Simulation summary

When the complex formed by a Ta-for-Hf substitution and a La-for-Hf substitution in o-hafnium oxide [Pca21] (charge +1, spin 1/2, about C1 symmetry, nucleus: Hf with 7 O at 2.00 to 2.32 Å, 2.08 Å from the atom with the most spin) is calculated with r2SCAN on HSE06 geometries (remark: a lower, rearranged state exists; the electron may be partly the host's own), the net spin on the atom (in its Voronoi cell) is -0.010 electrons.